First-principles data

| Crystal | Case | Method | Remark | Result |
|---|---|---|---|---|
| aqueous-phase deprotonation step [WO(C2O4)(OH)2(H2O)] → [WO2(C2O4)(OH)(H2O)]⁻ + H⁺ | ligand, in any protonation state: oxalate | DLPNO-CCSD(T)/CBS//B3LYP-D4 plus ωB97M-V/SMD solvation with no outer waters and a literature proton hydration energy | the same calculation in ωB97M-V/SMD missed its lab check; the method's mean absolute error on like measurements is 4.4 log units | pKa at 25 °C -5.9 |
| the aqueous equilibrium C5H11NO2S ⇌ C5H10NO2S⁻ + H⁺ | ligand, in any protonation state: L-methioninate | ωB97M-V/SMD//B3LYP-D4 with 12 explicit outer waters | the method's mean absolute error on like measurements is 1.1 log units | pKa at 25 °C 9.0; standard Gibbs energy of reaction at 25 °C 51.3 kJ/mol |
| proton dissociation step [TiF(OH)(H2O)4]^2+ <=> [TiOF(H2O)4]^+ + H^+ in water | - | ωB97M-V/C-PCM//B3LYP-D4 with no outer waters and a literature proton hydration energy | the same calculation in ωB97M-V/SMD missed its lab check | pKa at 25 °C -12.9 |
| the aqueous equilibrium C9H8NO⁺ ⇌ C9H7NO + H⁺ | ligand, in any protonation state: 8-hydroxyquinolinate | ωB97M-V/SMD//B3LYP-D4 with 12 explicit outer waters | the method's mean absolute error on like measurements is 1.1 log units | pKa at 25 °C 6.0; standard Gibbs energy of reaction at 25 °C 34.3 kJ/mol |
| [Ti(OH)(H2O)5]³⁺(aq) ⇌ [TiO(H2O)5]²⁺(aq) + H⁺(aq) | - | r2SCAN-D4/SMD//B3LYP-D4 with 12 explicit outer waters | the same calculation in ωB97M-V/SMD missed its lab check; the method's mean absolute error on like measurements is 2.6 log units | pKa at 25 °C -1.8 |
| formation of [In(C2O4)(H2O)4]⁺(aq) from [In(C2HO4)(H2O)6]²⁺(aq) with release of H⁺ and 2 H2O into solution | ligand, in any protonation state: oxalate | r2SCAN-D4/SMD//B3LYP-D4 with 12 explicit outer waters | the same calculation in ωB97M-V/SMD missed its lab check; the method's mean absolute error on like measurements is 2.6 log units | pKa at 25 °C -7.8 |
| acid ionization C6H14NO4⁺(aq) ⇌ H⁺(aq) + C6H13NO4(aq) | ligand, in any protonation state: bicinate | ωB97M-V/C-PCM//B3LYP-D4 with no outer waters and a literature proton hydration energy | the same calculation in ωB97M-V/SMD missed its lab check | pKa at 25 °C -1.4 |
| proton dissociation step [Al(C3H3O4)(H2O)4]^2+ <=> [Al(C3H2O4)(H2O)4]^+ + H^+ in water | ligand, in any protonation state: malonate | PBE0-D3(BJ)/SMD//B3LYP-D4 with no outer waters and a literature proton hydration energy | the same calculation in ωB97M-V/SMD missed its lab check; the method's mean absolute error on like measurements is 4.1 log units | pKa at 25 °C -4.2 |
| aqueous-phase deprotonation step [Ta(O2)(OH)3(H2O)2] → [Ta(O2)(OH)4(H2O)]⁻ + H⁺ | ligand, in any protonation state: peroxide | ωB97M-V/SMD//B3LYP-D4 with no outer waters and a literature proton hydration energy | this method missed its lab check; the method's mean absolute error on like measurements is 4.1 log units | pKa at 25 °C 4.9; standard Gibbs energy of reaction at 25 °C 28.2 kJ/mol |
| protolytic equilibrium [Hf(C2O4)(OH)2(H2O)3] ⇌ H⁺ + [Hf(C2O4)(OH)3(H2O)]⁻ + H2O in aqueous medium | ligand, in any protonation state: oxalate | DLPNO-CCSD(T)/CBS//B3LYP-D4 plus ωB97M-V/SMD solvation with no outer waters and a literature proton hydration energy | the same calculation in ωB97M-V/SMD missed its lab check; the method's mean absolute error on like measurements is 4.4 log units | pKa at 25 °C 2.4 |
| [Fe(OH)(H2O)5]⁺(aq) = [Fe(OH)2(H2O)4](aq) + H⁺(aq) | - | r2SCAN-D4/SMD//B3LYP-D4 with 12 explicit outer waters | the same calculation in ωB97M-V/SMD missed its lab check; the method's mean absolute error on like measurements is 2.6 log units | pKa at 25 °C 7.8 |
| formation of [Zn(NH3)2(OH)(H2O)2]⁺(aq) from [Zn(NH3)2(H2O)4]²⁺(aq) with release of H⁺ and H2O into solution | - | PBE0-D3(BJ)/SMD//B3LYP-D4 with 12 explicit outer waters | the same calculation in ωB97M-V/SMD missed its lab check; the method's mean absolute error on like measurements is 2.2 log units | pKa at 25 °C 7.7 |
| formation of [Ce(C2H4NO2)(OH)(H2O)5]⁺(aq) from [Ce(C2H4NO2)(H2O)7]²⁺(aq) with release of H⁺ and H2O into solution | ligand, in any protonation state: glycinate | PBE0-D3(BJ)/SMD//B3LYP-D4 with no outer waters and a literature proton hydration energy | the same calculation in ωB97M-V/SMD missed its lab check; the method's mean absolute error on like measurements is 4.1 log units | pKa at 25 °C 7.9 |
| dissociation of [MoO3(OH)]⁻ into [MoO4]²⁻ and H⁺ in water | - | ωB97M-V/SMD//B3LYP-D4 with no outer waters and a literature proton hydration energy | this method missed its lab check; the method's mean absolute error on like measurements is 4.1 log units | pKa at 25 °C 9.2; standard Gibbs energy of reaction at 25 °C 52.4 kJ/mol |
| proton dissociation step [VCl(H2O)5]^2+ <=> [VCl(OH)(H2O)4]^+ + H^+ in water | - | ωB97M-V/SMD//B3LYP-D4 with no outer waters and a literature proton hydration energy | this method missed its lab check; the method's mean absolute error on like measurements is 4.1 log units | pKa at 25 °C -4.4; standard Gibbs energy of reaction at 25 °C -25.1 kJ/mol |
| Ti(C2H3O2)(OH)3(H2O)(aq) + H2O = TiO(C2H3O2)(OH)2(H2O)2⁻ + H⁺ | ligand, in any protonation state: acetate | ωB97M-V/C-PCM//B3LYP-D4 with no outer waters and a literature proton hydration energy | the same calculation in ωB97M-V/SMD missed its lab check | pKa at 25 °C 10.1 |
| the aqueous equilibrium [Ce(HO2)(H2O)7]³⁺ ⇌ [Ce(O2)(H2O)6]²⁺ + H2O + H⁺ | ligand, in any protonation state: peroxide | r2SCAN-D4/SMD//B3LYP-D4 with no outer waters and a literature proton hydration energy | the same calculation in ωB97M-V/SMD missed its lab check; the method's mean absolute error on like measurements is 4.0 log units; a structure keeps a stray imaginary mode | pKa at 25 °C -7.4 |
| dissociation of [FeF2(H2O)4] into [FeF2(OH)(H2O)]⁻, H⁺ and 2 H2O in water | - | ωB97M-V/C-PCM//B3LYP-D4 with no outer waters and a literature proton hydration energy | the same calculation in ωB97M-V/SMD missed its lab check | pKa at 25 °C 14.2 |
| [La(OH)2(H2O)5]⁺(aq) = [La(OH)3(H2O)4](aq) + H⁺(aq) | - | PBE0-D3(BJ)/SMD//B3LYP-D4 with no outer waters and a literature proton hydration energy | the same calculation in ωB97M-V/SMD missed its lab check; the method's mean absolute error on like measurements is 4.1 log units | pKa at 25 °C 16.1 |
| the aqueous equilibrium [Rh(H2O)6]³⁺ ⇌ [Rh(OH)(H2O)5]²⁺ + H⁺ | - | ωB97M-V/SMD//B3LYP-D4 with 12 explicit outer waters | this method missed its lab check; the method's mean absolute error on like measurements is 1.6 log units | pKa at 25 °C 0.8; standard Gibbs energy of reaction at 25 °C 4.7 kJ/mol |
| the aqueous equilibrium [In(HSO4)(H2O)5]²⁺ ⇌ [In(SO4)(H2O)5]⁺ + H⁺ | ligand, in any protonation state: sulfate | PBE0-D3(BJ)/SMD//B3LYP-D4 with no outer waters and a literature proton hydration energy | the same calculation in ωB97M-V/SMD missed its lab check; the method's mean absolute error on like measurements is 4.1 log units | pKa at 25 °C -6.9 |
| the aqueous equilibrium [Fe(OH)2(H2O)4]⁺ ⇌ [Fe(OH)3(H2O)3] + H⁺ | - | PBE0-D3(BJ)/SMD//B3LYP-D4 with no outer waters and a literature proton hydration energy | the same calculation in ωB97M-V/SMD missed its lab check; the method's mean absolute error on like measurements is 4.1 log units | pKa at 25 °C 7.6 |
| dissociation of [WO2(C6H6O7)(OH)]⁻ into [WO2(C6H5O7)(OH)]²⁻ and H⁺ in water | ligand, in any protonation state: citrate | LC-ωPBE-D3(BJ)/SMD//B3LYP-D4 with no outer waters and a literature proton hydration energy | the same calculation in ωB97M-V/SMD missed its lab check; the method's mean absolute error on like measurements is 4.1 log units | pKa at 25 °C 0.7 |
| proton dissociation step [FeCl(H2O)5]^2+ <=> [FeCl(OH)(H2O)4]^+ + H^+ in water | - | ωB97M-V/SMD//B3LYP-D4 with no outer waters and a literature proton hydration energy | this method missed its lab check; the method's mean absolute error on like measurements is 4.1 log units | pKa at 25 °C -4.7; standard Gibbs energy of reaction at 25 °C -26.7 kJ/mol |
| proton dissociation step [Co(C2H3N3)(H2O)5]^2+ <=> [Co(C2H2N3)(H2O)5]^+ + H^+ in water | ligand, in any protonation state: 1,2,4-triazole | ωB97M-V/SMD//B3LYP-D4 with no outer waters and a literature proton hydration energy | this method missed its lab check; the method's mean absolute error on like measurements is 4.1 log units | pKa at 25 °C 6.0; standard Gibbs energy of reaction at 25 °C 34.1 kJ/mol |
| protolytic equilibrium [GeF3(OH)(H2O)2] ⇌ H⁺ + [GeF3(OH)2]⁻ + H2O in aqueous medium | - | ωB97M-V/C-PCM//B3LYP-D4 with no outer waters and a literature proton hydration energy | the same calculation in ωB97M-V/SMD missed its lab check | pKa at 25 °C -7.1 |
| [Fe(C3H4N2)(H2O)5]³⁺(aq) ⇌ [Fe(C3H4N2)(OH)(H2O)4]²⁺(aq) + H⁺(aq) | ligand, in any protonation state: imidazole | LC-ωPBE-D3(BJ)/SMD//B3LYP-D4 with no outer waters and a literature proton hydration energy | the same calculation in ωB97M-V/SMD missed its lab check; the method's mean absolute error on like measurements is 4.1 log units | pKa at 25 °C -5.5 |
| aqueous-phase deprotonation step [GaCl3(H2O)] → [GaCl3(OH)]⁻ + H⁺ | - | DLPNO-CCSD(T)/CBS//B3LYP-D4 plus ωB97M-V/SMD solvation with no outer waters and a literature proton hydration energy | the same calculation in ωB97M-V/SMD missed its lab check; the method's mean absolute error on like measurements is 4.4 log units | pKa at 25 °C -2.0 |
| the aqueous equilibrium [Cd(C2H3N3)(H2O)5]²⁺ ⇌ [Cd(C2H2N3)(H2O)5]⁺ + H⁺ | ligand, in any protonation state: 1,2,4-triazole | r2SCAN-D4/SMD//B3LYP-D4 with 12 explicit outer waters | the same calculation in ωB97M-V/SMD missed its lab check; the method's mean absolute error on like measurements is 2.6 log units | pKa at 25 °C 5.6 |
| formation of [Ge(HPO4)(OH)4]²⁻ and H⁺ from [Ge(HPO4)(OH)3]⁻ and H2O in water | ligand, in any protonation state: phosphate | r2SCAN-D4/SMD//B3LYP-D4 with 12 explicit outer waters | the same calculation in ωB97M-V/SMD missed its lab check; the method's mean absolute error on like measurements is 2.6 log units | pKa at 25 °C 4.4 |
| dissociation of [Ir(OH)5(H2O)]⁻ into [Ir(OH)6]²⁻ and H⁺ in water | - | ωB97M-V/C-PCM//B3LYP-D4 with no outer waters and a literature proton hydration energy | the same calculation in ωB97M-V/SMD missed its lab check | pKa at 25 °C 12.6 |
| proton dissociation step [Ru(NH3)4(H2O)2]^2+ <=> [Ru(NH3)4(OH)(H2O)]^+ + H^+ in water | - | ωB97M-V/SMD//B3LYP-D4 with no outer waters and a literature proton hydration energy | this method missed its lab check; the method's mean absolute error on like measurements is 4.1 log units | pKa at 25 °C 13.4; standard Gibbs energy of reaction at 25 °C 76.6 kJ/mol |